{"formula": "cyclo[CH2CH2CH2CHCH]/η2-CuAl(001), Al/Cu termination, axes b < c < a", "xc": "rev-vdW-DF2", "shortest C–Al bond length between adsorbate and surface [angstrom]": 2.02, "longest carbon-carbon bond length in the adsorbate [angstrom]": 1.57}
{"formula": "amorphous oxide with a metal composition of In:Ga:Zn = 1:3:6", "case": "Zn atom (bonded to 4 O; 2.21 Å from the defect) at an O vacancy (charge +2; the missing O was bonded to 1 In and 3 Zn; nearest metals Zn at 2.2 Å, Zn at 2.2 Å, Zn at 2.3 Å, In at 2.4 Å and Zn at 3.0 Å)", "xc": "r2SCAN meta-GGA", "remark": "such values missed their lab check; a learned potential made the glass; includes a lasting rearrangement of the glass", "⁶⁷Zn quadrupole coupling C_Q (eQV_zz/h) [MHz]": 26.2, "asymmetry parameter η of the electric field gradient tensor": 0.85}
{"formula": "clean p(2×2)-reconstructed Si(100) surface with asymmetric dimers", "case": "band of the bend of CH bonded to two C and Hf (the 5th highest in wavenumber of 6 such; 2 modes per cell) at the reacting site after the step HfCp(NMe2)3 → Hf(C5H5)(NMe2)2* + NMe2*, cell covering 1.2 square nanometres", "xc": "DFT (PBEsol)", "remark": "the product may have lower forms", "intensity-weighted mean harmonic frequency [cm⁻¹]": 903}
{"formula": "SiH3N(CH3)2* → SiH2N(CH3)2* + H* step on IrSi(011) with Si termination, axes b < a < c, and 19.1 Ir per nm² preadsorbed", "case": "1.57 nm² of surface per periodic cell", "xc": "harmonic transition-state theory on optB88-vdW//rev-vdW-DF2", "remark": "the same calculation in rev-vdW-DF2 missed its lab check on clean surfaces' barriers; it may split as it lands; the saddle is mainly another motion than the bond's breaking; may be too fast, as any rise to the separated fragments isn't counted", "log10(kf/s⁻¹) at 200 °C": 11.4, "log10(kf/s⁻¹) at 300 °C": 11.5, "log10(kf/s⁻¹) at 400 °C": 11.6}
{"formula": "short-circuited metal-insulator-metal stack (metal: Pt(111), insulator: wurtzite AlN(0001))", "case": "8 cation planes thick, fcc Pt strained to fit the film, abrupt single-domain model, with 1/3 N removed and 1/3 O added for each outermost cation at its top interface, polarized away from the top interface", "xc": "r²SCAN+rVV10", "remark": "not checked against measurements; an electrode reconstructed", "zero-field surface-normal polarization of the local structure at mid-thickness (layered hexagonal P6₃/mmc phase taken as P = 0) [μC cm⁻²]": 135.5, "electric displacement D at the film center [μC cm⁻²]": 135.8, "out-of-plane strain at the film center relative to bulk with the same in-plane lattice parameters [%]": 0.0}
{"formula": "N on Si's site near the interface of SiO2 on Si0.75Ge0.25(001) strained to Si", "case": "2.4 Å deep in Si0.75Ge0.25, measured from interface 1", "xc": "HSE06 hybrid DFT", "remark": "one site in one model; includes a wider rearrangement of the stack; this method missed its lab check", "Et − Ev (0/-1), Si0.75Ge0.25 [eV]": 0.62}
{"formula": "hydroxylated wurtzite ZnO(0001) (5.6 bridging OH/nm²)", "case": "C atom (bonded to 3 H and N; one of 4 alike) of intact adsorbed SiMe2(NMe2)2, surface coverage 0.92 nm⁻²", "xc": "HSE06 ΔSCF on r²SCAN+rVV10 geometries", "remark": "not checked against measurements; the slab has an unscreened polarization field; a bond of the surface opens", "C 1s core-electron binding energy shift (ΔCEBE) from C with 3 H and one N as bonded neighbors in an isolated Me2Si(NMe2)2 molecule [eV]": -2.06}
{"formula": "ZnTe (F-43m) with Ga on 1.56% of the Zn sites (2.8×10²⁰ cm⁻³)", "case": "periodic array of neutral dopants, at the undoped r2SCAN+rVV10 lattice, no spin-orbit coupling", "xc": "r2SCAN meta-GGA", "remark": "not checked against measurements; its carriers are neither clearly free nor bound", "calculated mean in-gap impurity-band position ⟨EIB⟩ − E_VBM (majority spin) [eV]": 1.57, "calculated bottom of the majority-spin impurity band in the band gap, measured from the valence band maximum [eV]": 1.32, "calculated top of the spin-up (majority) in-gap impurity band, referenced to the valence band top [eV]": 1.63, "proportion of majority-spin in-gap impurity band states occupied by electrons [%]": 97, "Ga contribution to the majority-spin impurity band in the band gap [%]": 30, "contribution of the atoms neighboring Ga to the majority-spin in-gap impurity band [%]": 49}